Ge:Ga (N_Ga = 10^20.41 cm⁻³, T<sub>growth</sub> = 700 °C) by HSE (25% exact exchange in Si, 33% in Ge) defect energies in mass action -> log10 of the solubility limit in cm⁻³ 20.56
1000 °C-grown ZnSe + 44% ZnS alloy (anion share 1, Na dopant at 10^16 atoms/cm³) by VASP (PBEsol with hybrid band edges) -> log10 of the solubility limit in cm⁻³ 17.65, supersaturation of the dopant -0.611 eV
CuInSe2, doped with 10^17.2 cm⁻³ Li, grown at 600 °C with anion share 0.4 and copper share 0.8 by VASP (PBEsol with hybrid band edges) (remark: a lower limit) -> log10 of the solubility limit in cm⁻³ 21.50
(Zn, O)-codoped GaAs (10^19 and 10^17.5 cm⁻³, respectively) grown at 875 °C and an anion share of 0.5 by VASP (PBEsol with hybrid band edges) (remark: an upper limit) -> log10 of the solubility limit in cm⁻³ 10.00